At the harmonic transition-state theory on RPBE//rev-vdW-DF2 level, the reaction SiH2I2* → SiH2I* + I* on Si-terminated Mo3Si(110) precovered with 7.4 Br per nm² (1.35 nm² cell) (remark: the layer rearranges into a higher form than its reference, and a lower one may exist; the reactant is unbound in this method, so this means little) shows a log₁₀ of the forward rate constant k$_{f}$ (s⁻¹) at 200 °C of -18.3, a log₁₀ of the forward rate constant k$_{f}$ (s⁻¹) at 300 °C of -12.9 and a log₁₀ of the forward rate constant k$_{f}$ (s⁻¹) at 400 °C of -9.2.
At the r²SCAN level, the point defect In$_{i}$ in Nb$_{4}$N$_{3}$ (space group I4/mmm, tetragonal) (remark: not checked against measurements) shows an E$_{sol}$(In) vs. bulk In of 7.75 eV.
At the rev-vdW-DF2 level, an ordered monolayer of the aminosilane C16H37NSi (O-H* + R-SiMe2(NMe2) → O-SiMe2R* + HNMe2, R = dodecyl) on Si(111), with one OH on each top Si atom (3.13 molecules per nm², 2 per cell) (remark: this kind of calculation missed its lab check; such tilts were far too large; includes a rearrangement of the surface) shows an average angle between the molecular tails and the surface normal of 52 °.
At the TASK on r2SCAN geometries level, InAlP2 (P-4m2) with Ge on 3.12% of the Al sites (3.4×10²⁰ cm⁻³) (ordered alloy, periodic array of neutral dopants, at the undoped r2SCAN lattice, no spin-orbit coupling) (remark: not checked against measurements) shows a calculated mean energy of the minority-spin Ge s level in the gap (above the valence band edge) of 2.30 eV, a calculated bottom of the minority-spin Ge s level in the gap (above the valence band edge) of 2.11 eV, a calculated top of the minority-spin Ge s level in the gap (above the valence band edge) of 2.37 eV, a filling of the minority-spin Ge s level in the gap of 1 % and a share on Ge of the minority-spin Ge s level in the gap of 30 %.
At the HSE06 level, an O vacancy with added 2 H near the interface of SiO2 on the polar faces of GaN (2.5 Å into the amorphous SiO2 from interface 1, the Ga face, (0001), of GaN against SiO2) (remark: one site in one model; the defect moves or rebonds away from this site; this method missed its lab check) shows an ε(+2/0) − E$_{VBM}$, GaN of 2.00 eV.
According to HSE06-D3(BJ)//r2SCAN+rVV10, the reaction Cu(CH3)* → Cu vacancy + Cu(CH3)(g) at a top Cu atom (originally bonded to 3 I) on (110) surface of CuI (1.52 nm² cell) (remark: not checked against measurements; includes a rearrangement of the surface; the vacancy's form may be peculiar to r2SCAN+rVV10) has an etch product desorption energy of 2.53 eV.
According to r2SCAN+rVV10, a substrate-free HfO$_{2}$ film 6 cation layers thick, cut parallel to the (101) plane of the tetragonal P42/nmc crystal (indexed on a 3.6 × 3.6 × 5.2 Å cell, with 2 H2O taken up on each face, doped with 2 Y for Hf and 1 O vacancy per 45 Å² cell, dopants in the outermost cation layer at the face with the lower vacuum level before doping) (remark: this method missed its lab check; includes the doped film's leaving its phase; the doped film is only metastable with the dopants in the middle) has an energy of segregation from the film centre (negative if exothermic) of -0.433 eV per Y.
At the rev-vdW-DF2 level, the RuCl2(CO)3* → RuCl(CO)3* + Cl* step on Al-terminated RuAl(100) at a C2H5 precoverage of 3.7 nm⁻² (A = 1.07 nm²) (remark: the layer rearranges into a higher form than its reference, and a lower one may exist) shows a Ru-Cl bond length in the transition state (breaking bond) of 3.25 Å, a rigid-slab imaginary frequency at the first-order saddle point, given as a positive number of 73 cm-1, a net Bader charge of the adsorbate at the transition state of -2.27 e and a ZPVE correction to the forward barrier height of -0.03 eV.
According to r²SCAN, Zr on Si's site next to Zr on Si's site in α-quartz SiO2 (space group P3221) (net spin 0 μB at charge 0 and 1 μB at charge -1, in a metastable form at charge 0) (remark: the same atoms are lower as another defect; the pair isn't bound at some charges; from an extrapolated curve; such barriers missed their lab check, and real ones can be far lower) has an E$_{b}$,n (classical, CC diagram, q = 0 before capture) of 0.21 eV, a nonradiative electron capture barrier in the Marcus approximation, charge state 0 before capture of 0.19 eV and an E$_{b}$ (Marcus), hole capture, q = -1 of 2.27 eV.
At the rev-vdW-DF2 level, AlHF$_{2}$_ads → AlF$_{2}$_ads + H_ads on aluminum-terminated NiAl(100) (remark: this method missed its lab check) shows a transition-state energy relative to the adsorbed reactant of 0.38 eV and a transition-state energy referenced to the vapour-phase reactant of -2.13 eV.
At the ωB97M-V with measured sublimation enthalpies and rev-vdW-DF2's formation energy of the solid level, the net reaction Ti(C$_{6}$H$_{6}$)$_{2}$(g) + 2SiHCl$_{3}$(g) + 20H$_{2}$(g) = TiSi$_{2}$(s) + 12CH$_{4}$(g) + 6HCl(g) (remark: this method missed its lab check) shows a change in enthalpy on reaction, ΔH, at 298 K of -9.52 eV.
According to r²SCAN, an O atom (bonded to 1 In and 2 Ga; 2.76 Å from the defect) at an O vacancy holding one H (charge +1; as H on metal; the missing O was bonded to 2 Ga and 1 Zn; nearest metals Ga at 1.8 Å, Zn at 1.9 Å, Ga at 2.8 Å, Ga at 3.2 Å and In at 3.5 Å) in amorphous InGaZnO_x (In/Ga/Zn molar ratio 10/1/1) (remark: such values missed their lab check; a learned potential made the glass) has a ¹⁷O quadrupole coupling C_Q (eQV_zz/h) of 6.40 MHz and a quadrupolar asymmetry parameter η$_{Q}$ of 0.09.
According to r2SCAN on rescaled RPBE geometries, the point defect S$_{i}$ in Co (space group Fm$\bar{3}$m, cubic) (ferromagnetic, most stable site, S next to 6 Co, S taken from S2 gas) (remark: not checked against measurements; this functional tends to overestimate metals' moments) has a solution energy without ZPE correction of 2.39 eV and a heat of solution with the ZPE correction calculated in RPBE of 2.45 eV.
At the HSE06 + transition-state theory with r2SCAN prefactors level, H interstitial in 3:1:2 (In:Hf:Zn) amorphous In-Hf-Zn oxide (145-atom sample no. 6) (remark: a learned potential made the glass; the activation energy is too high, to judge by measurements on In-Ga-Zn oxides; corrected for the glass's own relaxation) shows a log10 of the effective defect diffusivity in cm²/s at 100 °C, Fermi level at the conduction band minimum, including trapping at charge -1 of -23.4, a log10 of the effective defect diffusivity in cm²/s at 200 °C, Fermi level at the conduction band minimum, including trapping at charge -1 of -18.6, a log10 of the effective defect diffusivity in cm²/s at 300 °C, Fermi level at the conduction band minimum, including trapping at charge -1 of -15.5 and a log10 of the effective defect diffusivity in cm²/s at 400 °C, Fermi level at the conduction band minimum, including trapping at charge -1 of -13.4.
At the HSE06 on r2SCAN geometries level, a Zn atom (bonded to 4 O; to 5 O without the defect; 3.74 Å from the defect) at interstitial H (charge -1; as H on metal; nearest metals Zn at 1.6 Å, Zn at 1.7 Å, Ga at 2.5 Å, Zn at 2.5 Å and Ga at 3.0 Å) in amorphous InGaZnO_x (In/Ga/Zn molar ratio 2/1/3) (remark: such values missed their lab check; a learned potential made the glass; usually not the lowest form at this charge) shows a C_Q(⁶⁷Zn) of 18.4 MHz.
According to PBEsol, Sn (space group I4$_{1}$/amd, tetragonal) (white-tin-type structure, in shear on (110) along [001], other stresses relaxed) (remark: the same calculation in r2SCAN missed its lab check; in r2SCAN an instability sets in before the peak) has an ideal shear strength τ$_{max}$ (first peak of true stress vs. strain) of 1.84 GPa.
At the B3LYP-D4/C-PCM with no outer waters level, the aqueous [Zn(C$_{2}$H$_{3}$O$_{2}$)$_{3}$(H$_{2}$O)$_{3}$]⁻ ion (octahedral, singlet, ligand bound by 3 carboxyl O; ligand, in any protonation state: acetate) shows a min. Zn–O bond length (ligand carboxyl O) of 2.075 Å, a maximum Zn–O(carboxyl) bond distance of 2.089 Å, a shortest Zn–OH2 bond length of 2.148 Å and a max. zinc–water bond length r(Zn–O$_{w}$) of 2.258 Å.
At the ωB97M-V without VV10//ωB97X-D3(BJ) level, gaseous W(CO)5(NMe3) (name: pentacarbonyl(trimethylamine)tungsten) (remark: not checked against measurements) shows a mean static electronic polarisability of 25.9 Å3.
At the HSE06 on r2SCAN geometries level, an In atom (bonded to 7 O at 2.10 to 2.53 Å) in amorphous In-Zn oxide (In:Zn = 5:1) (defect-free, quenched sample 6) (remark: such values missed their lab check, which had only other elements; a learned potential made the glass) shows a ¹¹⁵In quadrupolar coupling constant C_Q of -287 MHz.
According to PBEsol on HSE06 geometries, Si on Hf's site next to a vacancy of O in HfZrO4 (space group Pc) (polar orthorhombic phase, Hf and Zr in alternate (001) planes, charge -1, spin 1/2, on the O site with 2 Hf and 1 Zr at a mean 2.11 Å, about C1 symmetry, nucleus: Zr with 7 O at 2.09 to 2.29 Å, 3.12 Å from the atom with the most spin) (remark: the isotropic part lacks core polarization) has a ⁹¹Zr anisotropic hyperfine coupling constant b (A∥ = a + 2b) of -4.83 MHz.
At the r2SCAN+rVV10 level, Na/Y co-substituted wurtzite ZnO with cation-site fractions of 16.7% Na and 16.7% Y (stress-free, one quasi-random Zn32Na8Y8O48 cell) shows a mean Bader charge on Zn atoms of 1.26 e, a mean Bader charge on Na atoms of 0.85 e, a mean Bader charge on Y atoms of 2.16 e and a mean Bader charge on O atoms of -1.34 e.
At the optB88-vdW//rev-vdW-DF2 level, the reaction Ti(CH3CH(CH3)O)4* → Ti(CH3CH(CH2)O)(CH3CH(CH3)O)3* + H* on Si/Ti-terminated Ti5Si3(0001) (remark: the same calculation in rev-vdW-DF2 missed its lab check; the program warned about an electronic state) shows a transition-state energy relative to the adsorbed reactant of 0.88 eV and a transition-state energy referenced to the vapour-phase reactant of -3.07 eV.
At the RPBE molecular dynamics level, one impact of a neutral 25 eV Ar atom on bare Cu(100) slab (incident along the normal, on a line that passes 0.95 Å from Cu at the top and 1.75 Å from Cu at the top, slab at 0 K) (remark: not checked against measurements; one trajectory, not a mean) shows a max. Ar depth relative to the highest host atom (positive below, negative above) of -0.49 Å and a peak recoil energy among slab atoms of 9.23 eV.
At the r2SCAN+rVV10 level, the etch step (*Ge)GeF3 + H(g) → *Ge• + GeHF3(g) (H• breaking the last Ge-Ge back bond) on H-terminated Ge(111) with one H per top-layer Ge atom (1.25 nm² cell) (remark: not checked against measurements) shows a reaction energy ΔE = E(separated products) − E(separated reactants) of -0.77 eV, a reaction energy from the separated reactants to the adsorbed products, before desorption of -1.05 eV and a reaction energy of the product desorption step of 0.29 eV.
At the r²SCAN level, an O atom (bonded to 4 Zn; 3.30 Å from the defect) at interstitial H (charge -1; as a hydroxyl; nearest metals Zn at 2.6 Å, Zn at 2.6 Å, Zn at 2.6 Å, Ga at 2.7 Å and Zn at 2.7 Å) in amorphous In-Ga-Zn oxide (In:Ga:Zn = 1:3:6) (remark: not checked against measurements; a learned potential made the glass; metals trap two of the electrons, and in HSE06 such forms are almost never as stable as charge +1; includes a lasting rearrangement of the glass; without the cell's charged background, about 0.2 eV higher per unit of positive charge; with the core hole its sign may differ) shows an O 1s binding energy shift in the initial-state approximation, relative to the O mean in the pristine film of -0.38 eV and a defect-induced initial-state shift in the O 1s binding energy of the same atom of -0.65 eV.
According to HSE06 on r2SCAN geometries, a Ga atom (bonded to 4 O at 1.82 to 1.89 Å) (the lower in coupling of 2 such) in amorphous InGaZnO_x (In/Ga/Zn molar ratio 3/1/1) (defect-free, quenched sample 8) (remark: such values missed their lab check; a learned potential made the glass) has a ⁷¹Ga QCC (C_Q) of -19.1 MHz.
According to r2SCAN-D4//ωB97X-D3(BJ), the gas-phase ligand exchange Ni(CH2CHCH2)Cp + Ga(CH3)3 → Ni(CH3)Cp + Ga(CH2CHCH2)(CH3)2 (remark: not checked against measurements) has a ΔH$_{rxn}$ at 298 K of 146.6 kJ/mol.
At the HSE06 level, Ca on Y's site next to F on O's site in cubic Y2O3 (space group Ia-3) (charge +1, spin 1/2, on the Y site with 6 O at a mean 2.28 Å, about C1 symmetry, nucleus: O with 3 Y at 2.31 to 2.55 Å and 1 Ca at 2.48 Å, with the most spin) shows a principal component of A(¹⁷O) with the smallest absolute value of 78.9 MHz, a ¹⁷O principal hyperfine coupling constant (middle by magnitude) of 80.2 MHz, a ¹⁷O principal hyperfine coupling constant (largest in magnitude) of -268 MHz and an A$_{iso}$^core(¹⁷O) of 98.8 MHz.
According to r2SCAN+rVV10, the etch step CF4(g) → CF3 (on 1 O) + F (on 1 Ge) (CF4 breaking its C-F bond) on pristine (110) facet of rutile-phase GeO$_{2}$ (1.07 nm² cell) (remark: sensitive to the slab's thickness; charges from the smooth valence density) has a combined Bader charge at the saddle point of the atoms originally in the gas phase of 0.05 e and a net charge of the gas-derived atoms from Bader analysis of the adsorbed product state of -0.14 e.
According to r²SCAN, a regular Si-O bond near the interface of nitrided SiO2 on Si(001) (0.9 Å into the amorphous SiO2 from interface 1, total charge 0, reaction: among the atoms of Si-O + HF, a step that breaks F-H and forms Si-F and O-H) (remark: one path at one site in one model; a more direct path may be much lower; not checked against measurements) has an energy of the transition state with respect to the neutral site plus free HF of 1.37 eV.
According to r²SCAN, an O atom (bonded to 1 Ga and 3 Zn at 1.89 to 2.33 Å) in amorphous Ga-Zn mixed oxide with a molar Ga-to-Zn ratio of 2:1 (defect-free, quenched sample 7) (remark: such values missed their lab check; a learned potential made the glass) has a ¹⁷O quadrupole coupling C_Q (eQV_zz/h) of 3.68 MHz and a quadrupolar asymmetry parameter η$_{Q}$ of 0.34.
At the r²SCAN level, Ag at the Σ7 (0001) twist grain boundary in hcp Ru (substituting on the most compressed Ru site, one solute atom per 1.33 nm²) (remark: this method missed its lab check) shows a solute binding energy relative to a substitutional site in bulk Ru, negative if bound of -0.08 eV.